Calculated properties

crystal  space group  case  functional  remark  electron potential-energy step across the fault, towards the cation face [eV]
ZnSe  F-43m  coherent twin boundary with (111) as the twin plane, a rotation twin, under 2% compressive biaxial strain in the plane  HSE06 on r²SCAN geometries  -  0.002
SiC  F-43m  coherent twin boundary with (111) as the twin plane, a rotation twin, under 3% compressive strain along the plane's normal, counting the work against that constant stress  HSE06 on r²SCAN geometries  -  0.177
AlN  P6_3mc  (0001) I1 intrinsic stacking fault, under 3% tensile strain along the plane's normal, counting the work against that constant stress  LDA on r²SCAN geometries  -  -0.202
CdTe  F-43m  intrinsic SF on (111), under 3% tensile strain along the plane's normal, counting the work against that constant stress  HSE06 on r²SCAN geometries  -  0.011
BeO  P6_3mc  I2-type BSF on (0001), under 2% tensile biaxial strain in the plane  LDA on r²SCAN geometries  -  -0.337
InN  P6_3mc  I2-type BSF on (0001)  PBEsol on r²SCAN geometries  -  -0.165
GaSb  F-43m  coherent twin boundary on (111), a rotation twin, under 2% tensile biaxial strain in the plane  PBEsol on r²SCAN geometries  -  -0.001
GaAs  P6_3mc  twin-like I3 (T2) stacking fault on (0001) planes  PBEsol on r²SCAN geometries  -  0.003
ZnS  F-43m  intrinsic SF on (111)  PBEsol on r²SCAN geometries  -  0.016
AlAs  F-43m  intrinsic stacking fault on (111)  PBEsol on r²SCAN geometries  -  0.048
CdSe  F-43m  (111) lamella of four hexagonal-stacked layers, both faces together  LDA on r²SCAN geometries  -  0.077
BAs  F-43m  (111) lamella of four hexagonal-stacked layers, both faces together  HSE06 on r²SCAN geometries  -  -0.138
InAs  F-43m  (111) extrinsic stacking fault  HSE06 on r²SCAN geometries  the cell has little or no gap  0.027
InSb  F-43m  coherent twin boundary with (111) as the twin plane, a rotation twin, under 3% compressive strain along the plane's normal, counting the work against that constant stress  LDA on r²SCAN geometries  -  0.000
BeTe  F-43m  (111) extrinsic stacking fault  HSE06 on r²SCAN geometries  -  -0.041
GaP  F-43m  twinned slab bounded by two (111) twin boundaries three interplanar spacings apart, both faces together  LDA on r²SCAN geometries  -  -0.020